H-terminated Si(001)-(2×1) except at the reaction site, reaction H2S(g) → SH* + H* (dissociative adsorption) at the two atoms of one dimer (bare Si and bare Si), surface cell area 2.36 nm²; rev-vdW-DF2//r²SCAN+rVV10 (remark: not checked against measurements); energy of adsorption before reaction, with negative values for bound states -0.68 eV; energy of the product relative to the separated reactants -2.53 eV
hydroxylated α-cristobalite SiO<sub>2</sub>(101) with 4.9 single silanols per nm², etch step (*O)2(*S)SiF + H(g) → (*O)(*S)SiF• + *OH (H• breaking the Si-O back bond, from the O side; S in place of one of the site's O neighbours), surface unit cell of 1.63 nm²; HSE06-D3(BJ)//r²SCAN+rVV10 (remark: not checked against measurements); energy of adsorption before the reaction step (negative if bound) -0.04 eV; E(product) − E(separated reactants) 0.82 eV; reaction energy relative to the separated reactants, at the most favorable site found 0.59 eV
H-covered Si(001)-2×1, reaction SiCl2(g) + H* → SiHCl2* (insertion in a surface bond) at a surface Ge atom next to Si, surface cell area 2.36 nm²; rev-vdW-DF2//r²SCAN+rVV10 (remark: not checked against measurements); energy of adsorption before reaction, with negative values for bound states -0.59 eV; energy of the product relative to the separated reactants -1.87 eV
H-covered 4H-SiC(000-1) with bilayer steps, reaction Al(CH3)3(g) + H* → Al(CH3)2* + CH4(g) (exchange with a surface group; the two bonds swap partners) at a surface Si atom at a step's edge, 2.62 nm² cell; RPBE//r²SCAN+rVV10 (remark: not checked against measurements); energy of adsorption before reaction, with negative values for bound states 0.13 eV; E(separated products) − E(separated reactants) 0.25 eV; reaction energy from separated reactants to adsorbed products, before desorption 0.39 eV; energy required to desorb the gaseous product -0.14 eV